First-principles data

Compound & Symmetry & System & Method & Remark & Mean phonon relaxation rate due to defect scattering at 2 THz [ns⁻¹] & Mean phonon relaxation rate due to defect scattering at 3 THz [ns⁻¹] & Mean phonon relaxation rate due to defect scattering at 4 THz [ns⁻¹] & Mean phonon relaxation rate due to defect scattering at 6 THz [ns⁻¹] & Mean phonon relaxation rate due to defect scattering at 8 THz [ns⁻¹] & Mean phonon relaxation rate due to defect scattering at 12 THz [ns⁻¹] \\
\hline
4H-SiC & P63mc & Sn on Si's site, 4H polytype, hexagonal (h) Si site, neutral, 1e20 defects/cm³ & r²SCAN + T-matrix and Boltzmann transport & this method missed its lab check & 1.1 & 11 & 140 & 180 & 70 & 67 \\